Calculated properties

crystal & system & theory & remark & result \\
\hline
bare TiN(100) & reaction Ru(tmm)(CO)3 → Ru(tmm)(CO)2* + CO* (Ru(tmm)(CO)3 = tricarbonyl(trimethylenemethane)ruthenium) at a full inhibitor layer of 1-octanethiol (bound by OctSH → C8H17S* + ½ H2; 5.6 per nm²), 1.78 nm² cell, gas at 10 Pa & transition-state theory on r2SCAN+rVV10 & not checked against measurements; from a constrained structure, not a true saddle; with estimated vibrations & Arrhenius activation energy of the reaction from the adsorbed state (250 °C) 6.64 eV; log10 of the prefactor of the reaction from the adsorbed state in s⁻¹ (250 °C) 11.3; log10 of the rate constant of the reaction from the adsorbed state in s⁻¹ (250 °C) -52.6; log10 of the reaction probability per collision (250 °C) -68.3 \\
amorphous SiO2 surface bearing 4.1 OH groups per nm² & H2O adsorbed on a full inhibitor layer of (dimethylamino)dimethyl(octyl)silane (bound by SiMe2(nOct)(NMe2) + H* → SiC10H23* + C2H7N; 2.8 per nm²), 1.45 nm² cell & transition-state theory on ωB97M-V//r2SCAN+rVV10 & r2SCAN+rVV10 missed its lab check on layers' densities and losses; one patch of a glass that a learned potential made; the reference surface relaxed to a lower form; the slab has a lower form & Arrhenius activation energy of molecular desorption (250 °C) 0.27 eV; log10 of the rate constant of molecular desorption in s⁻¹ (150 °C) 11.6; log10 of the rate constant of molecular desorption in s⁻¹ (250 °C) 12.3; log10 of the rate constant of molecular desorption in s⁻¹ (350 °C) 12.7; log10 of the rate constant of molecular desorption in s⁻¹ (450 °C) 13.0 \\
amorphous HfO2 surface bearing 6.7 OH groups per nm² & reaction O-H* + SiMe2(nOct)(NMe2) → O-SiMe2(nOct)* + HNMe2 (SiMe2(nOct)(NMe2) = (dimethylamino)dimethyl(octyl)silane), 2.39 nm² cell, gas at 10 Pa & transition-state theory on rev-vdW-DF2//r2SCAN+rVV10 & not checked against measurements; one patch of a glass that a learned potential made & Arrhenius activation energy of desorption of the gaseous product (250 °C) 0.46 eV; log10 of the rate constant of desorption of the gaseous product in s⁻¹ (250 °C) 11.8 \\
W (110), bare & reaction MoCp2H2 → C10H11Mo* + H* (by C-H scission; MoCp2H2 = bis(cyclopentadienyl)dihydridomolybdenum) at a full inhibitor layer of aniline (bound by aniline → C6H6N* + ½ H2; 2.7 per nm²), 1.48 nm² cell, gas at 10 Pa & transition-state theory on optB88-vdW//r2SCAN+rVV10 & not checked against measurements; an unconfirmed saddle; assumes that the H is carried off; the inhibitors move aside, over an unknown barrier; with estimated vibrations & log10 of the net rate per site in s⁻¹, ignoring competing reactions (150 °C) -5.8; log10 of the net rate per site in s⁻¹, ignoring competing reactions (250 °C) -4.9; log10 of the net rate per site in s⁻¹, ignoring competing reactions (350 °C) -4.2 \\
bare Cu(111) & reaction Ru(EtCp)2 → C14H17Ru* + H* (by C-H scission; Ru(EtCp)2 = bis(ethylcyclopentadienyl)ruthenium) at a full inhibitor layer of 1,2-ethanedithiol (bound by ethanedithiol → C2H5S2* + ½ H2; 6.1 per nm²), 1.48 nm² cell, gas at 10 Pa & transition-state theory on r2SCAN+rVV10 & not checked against measurements; a surface atom is drawn up, over an unknown barrier; from a constrained structure, not a true saddle; with estimated vibrations & log10 of the prefactor of the reaction from the adsorbed state in s⁻¹ (250 °C) 13.9; log10 of the rate constant of the reaction from the adsorbed state in s⁻¹ (250 °C) -13.0 \\
bare Ru(0001) & (cyclopentadienyl)tris(dimethylamido)hafnium adsorbed on a full inhibitor layer of benzenethiol (bound by PhSH → C6H5S* + ½ H2; 1.9 per nm²), 1.57 nm² cell & transition-state theory on rev-vdW-DF2//r2SCAN+rVV10 & not checked against measurements; with estimated vibrations & Arrhenius activation energy of molecular desorption (250 °C) 0.65 eV; log10 of the rate constant of molecular desorption in s⁻¹ (150 °C) 11.3; log10 of the rate constant of molecular desorption in s⁻¹ (250 °C) 12.8 \\
(0001) face of beta-Si3N4 carrying 6.0 silicon-hydrogen bonds and 6.0 NH groups per square nanometre & reaction Si-H* + HfCp(NMe2)3 → Si-Hf(C5H5)(NMe2)2* + HNMe2 (HfCp(NMe2)3 = (cyclopentadienyl)tris(dimethylamido)hafnium), 1.50 nm² cell & HSE06-D3(BJ)//r2SCAN+rVV10 & not checked against measurements; the gaseous product is hardly bound there & reaction energy (from the separated reactants to the adsorbed products) 0.61 eV \\
bare cubic TaN(100), distorted & reaction Mo(PhEt)2 → C16H19Mo* + H* (by C-H scission, on the surface's metal atoms; Mo(PhEt)2 = bis(ethylbenzene)molybdenum), 1.54 nm² cell, gas at 10 Pa & transition-state theory on rev-vdW-DF2//r2SCAN+rVV10 & this method missed its lab check on sticking probabilities; a higher saddle may lie on the way; a structure isn't fully relaxed; its electronic state is in doubt; the ideal slab's distortion is peculiar to this cell & log10 of the reverse rate constant in s⁻¹ (250 °C) -0.7; log10 of the reaction probability per collision (250 °C) 0.0 \\
Mo (110), bare & reaction AlCl3 → AlCl3* (between the inhibitors) at a full inhibitor layer of butanethiol (bound by BuSH → C4H9S* + ½ H2; 5.9 per nm²), less one molecule per cell,, 1.54 nm² cell & rev-vdW-DF2//r2SCAN+rVV10 & not checked against measurements & reaction energy (from the separated reactants to the adsorbed products) -1.88 eV \\
amorphous Al2O3 with 7.2 OH per nm² & reaction O-H* + MoO2Cl2 → O-MoO2Cl* + HCl at a full inhibitor layer of octylphosphonic acid (bound by OctPO3H2 → OctPO3H2*; 4.5 per nm²), 1.11 nm² cell & r2SCAN+rVV10 & not checked against measurements; one patch of a glass that a learned potential made; the reference layer relaxed to a lower form; the slab has a lower form & reaction energy (from the separated reactants to the separated products) 2.08 eV \\